YZr3 (P63/mmc)
functional: r²SCAN
absorptive part of the interband relative permittivity at 0.5 eV: 68
absorptive part of the interband relative permittivity at 0.75 eV: 54
absorptive part of the interband relative permittivity at 1 eV: 45
absorptive part of the interband relative permittivity at 1.25 eV: 35
absorptive part of the interband relative permittivity at 1.5 eV: 32
absorptive part of the interband relative permittivity at 2 eV: 26